formula & case & method & remark & result \\
\hline
single Ag-for-Si substitution 0.5 Å deep in the Si/Ti-terminated C54-TiSi$_2$(131) slab & a < b < c setting & RPBE on rescaled rev-vdW-DF2 geometries & the same calculation in rev-vdW-DF2 missed its lab check on pure metals & substitution energy E$_{sub}$ (Ag on the Si site, elemental solid reference states) 0.79 eV; E$_{seg}$ (vs. equivalent site 4.6 Å deep, negative when this site is preferred) -1.49 eV \\
Cu_Ti in TiSi(210) (Si/Ti-terminated, site depth 5.1 Å) & cell axes ordered b < c < a & BEEF-vdW on rescaled rev-vdW-DF2 geometries & the same calculation in rev-vdW-DF2 missed its lab check on pure metals & substitution energy E$_{sub}$ (Cu on the Ti site, elemental solid reference states) 2.84 eV \\